DFT results

| formula | case | theory | remark | result |
|---|---|---|---|---|
| normal Si–Si bond plus one extra O atom near the interface of SiO2 with Si0.5Ge0.5(001) pseudomorphically strained to Si | 1.6 Å into the Si0.5Ge0.5 from interface 1 | r²SCAN | one site in one model; not checked against measurements | ΔE(passivation) with O2 molecules as the source or sink of atoms, for εF at midgap in Si0.5Ge0.5 (negative values exothermic) -4.52 eV; passivation reaction energy (negative if exothermic) from H2O, releasing H2 (Fermi level at mid-gap of Si0.5Ge0.5) -2.03 eV |
| Si dangling bond (Si_3≡Si•) with added O near the Si2N2O/Si(001) interface | 1.0 Å into the Si from interface 2 | HSE | one site in one model; the site was built around H, so may be tight; a lower structure may be missing; the passivant also bonds to other atoms; not checked against measurements | passivation energy relative to O2 molecules (negative if exothermic) with the Fermi level at Si midgap -3.63 eV; reaction energy for defect + H2O → passivated defect + H2 (negative if exothermic), Fermi level at midgap of Si -1.02 eV |
| a Si dangling bond (backed by three O) with added O near the interface of SiO2 on Si(110) | 4.3 Å into the amorphous SiO2 from interface 2 | HSE | one site in one model; the site was built around H, so may be tight; a lower structure may be missing; not checked against measurements | passivation energy relative to O2 molecules (negative if exothermic) with the Fermi level at Si midgap -2.52 eV; reaction energy for defect + H2O → passivated defect + H2 (negative if exothermic), Fermi level at midgap of Si 0.09 eV |
| Si dangling bond (backed by three C) with added O near the interface of nitrided SiO2 on the polar faces of 4H-SiC | 0.7 Å into the 4H-SiC from interface 1, the Si face, (0001), of 4H-SiC against nitrided SiO2 | HSE | one site in one model; the site was built around H, so may be tight; a lower structure may be missing; the passivant also bonds to other atoms; not checked against measurements | ΔE_rxn of passivation by atom exchange with molecular O2 (< 0 if exothermic, mid-gap Fermi level in 4H-SiC) -3.89 eV; passivation reaction energy (negative if exothermic) from H2O, releasing H2 (Fermi level at mid-gap of 4H-SiC) -1.28 eV |